Simulation summary

HSE06 gives Sc2V2As3PO16 (Cm) (remark: doubtful: it includes the strain energy of another functional's geometry) a ΔH_mix relative to ScVP2O8 (C2/m) and ScVAs2O8 (C2/m) of 5.281 meV/atom.